| Compound | Space group | System | Theory | Result |
|---|---|---|---|---|
| CoNi₃Si₄ | R3 | -2% (0001) biaxial strain | PBE | strain normal to the (0001) plane 1.922 % |
| F₅Gd₃OS | Pm | - | PBE+U | lattice constant a 9.550 Å; lattice constant b 3.754 Å; lattice constant c 9.612 Å; β of the conventional cell 119.4 ° |